1. KTa(BO3)2 (Pa-3): r²SCAN mass per unit volume 4.78 g/cm3, signed distance to the hull of all other phases (positive above) 64 meV per atom, cohesive energy per atom 6.54 eV per atom
2. Y3Ni4Sn13 (Pm-3n): r2SCAN+U volume 22 Å3/atom